We ran r²SCAN on tetragonal HfVNi2Ge4 (space group #99) (remark: doubtful: the cells may be in different spin or electronic states, so their differences needn't come from the stated change) and found that its density of states within about 0.2 eV of the Fermi energy is 0.444 states/eV per atom. When trigonal GaAl5Sb3As3 (space group #156) is calculated with GGA-PBEsol (remark: doubtful), the phonon thermal conductivity along the c-axis at 300 K is 14.06 W m⁻¹ K⁻¹.